Calculations on BaHg₂O₃ [No. 71] with r2SCAN yield a calculated band gap of 0.00 eV.
With PBEsol, we obtain for La7Sn3N2 [Cmmm] a calculated band gap of 0.00 eV.
Calculations on Ba(O2)2 [P-1] with PBE0 yield a calculated band gap of 3.17 eV.
Calculations on Mg₆SSe₅ [No. 157] with HSE06 yield a calculated band gap of 3.75 eV.
Calculations on Ba2Sn3O8 [P63mc] with HSE06 yield a calculated band gap of 3.53 eV.
Calculations on Ca₂MoO₆Ta [No. 14] with HSE06 yield a calculated band gap of 2.17 eV.
With HSE06, we obtain for wurtz-stannite Cu₂FeS₄Si a calculated band gap of 2.51 eV.
With G0W0 with spin-orbit coupling, we obtain for Nb₂O₉Sn₃Zn [No. 8] a calculated band gap of 3.05 eV.